DFT results

[DFT-r2SCAN] titania (TiO2) [Pnma]: mean Bader charge (Ti) = 2.33 e, mean Bader charge (O) = -1.16 e
[DFT-r2SCAN] In4LaY [F-43m]: mean Bader charge (La) = 1.16 e, mean Bader charge (Y) = 1.41 e, mean Bader charge (In) = -0.64 e
[DFT-r2SCAN] Sr2Pt6SnSi [C2/m]: mean Bader charge (Sr) = 1.49 e, mean Bader charge (Pt) = -0.85 e, mean Bader charge (Sn) = 0.69 e, mean Bader charge (Si) = 1.42 e
[r2SCAN+rVV10] KRe2O4F7 [P2/c]: mean Bader charge (K) = 0.93 e, mean Bader charge (Re) = 3.22 e, mean Bader charge (O) = -0.72 e, mean Bader charge (F) = -0.64 e
[DFT-r2SCAN] Al2Ca2Ga3 [C2/m]: mean Bader charge (Ca) = 1.31 e, mean Bader charge (Ga) = -1.14 e, mean Bader charge (Al) = 0.39 e
[DFT-r2SCAN] CrCmO4Cl [C2/m]: mean Bader charge (Cr) = 2.22 e, mean Bader charge (Cm) = 2.23 e, mean Bader charge (Cl) = -0.68 e, mean Bader charge (O) = -0.94 e
[DFT-r2SCAN] Y5AgZn4 [P4/mmm]: mean Bader charge (Y) = 1.50 e, mean Bader charge (Ag) = -1.58 e, mean Bader charge (Zn) = -1.49 e
[r2SCAN+rVV10] CaI2·4H2O [P21/c]: mean Bader charge (Ca) = 1.64 e, mean Bader charge (O) = -1.25 e, mean Bader charge (H) = 0.60 e, mean Bader charge (I) = -0.70 e
[DFT-r2SCAN] Zr2TiPd4Sb4 [I-42m]: mean Bader charge (Zr) = 1.68 e, mean Bader charge (Ti) = 1.51 e, mean Bader charge (Pd) = -1.00 e, mean Bader charge (Sb) = -0.22 e
[r2SCAN+rVV10] I3Se [C2/m]: mean Bader charge (Se) = 0.03 e, mean Bader charge (I) = -0.01 e
[r2SCAN+rVV10] AgBr6Na2Rh [R3]: mean Bader charge (Na) = 0.87 e, mean Bader charge (Ag) = 0.56 e, mean Bader charge (Rh) = 0.72 e, mean Bader charge (Br) = -0.51 e
[DFT-r2SCAN] CdBeSe2 [P-4m2]: mean Bader charge (Cd) = 0.79 e, mean Bader charge (Be) = 1.64 e, mean Bader charge (Se) = -1.21 e